Computed values

Crystal, Case, Method, Remark, Result
gas-phase dissociative ionization e⁻ + TePhCl → TePh + Cl⁺ + 2 e⁻, -, B2GP-PLYP-D3(BJ)//ωB97X-D3(BJ), not checked against measurements, thermochemical threshold at 0 K 15.43 eV
surface step Al(C₂H₅)₃(ads) → Al(C₂H₅)₂(ads) + C₂H₅(ads) on Al/Co-terminated CoAl(110) with a preadsorbed C₂H₅ coverage of 4.4 nm⁻², lateral cell area: 0.91 nm², optB88-vdW//rev-vdW-DF2, "the same calculation in rev-vdW-DF2 missed its lab check on clean surfaces' barriers; an adsorbed state may be short-lived; it may split as it lands; the layer rearranges into a higher form than its reference, and a lower one may exist; getting through the layer probably has a higher barrier", activation energy (E_a) relative to the adsorbed reactant state 0.63 eV